First-principles data

Formula; Symmetry; System; Functional; Longest distance from In to its first shell of neighbours [Å]; Mean transverse strain [%]
In6S7; P21/m; -1.6% uniaxial strain along [010]; r²SCAN; 3.080; 0.477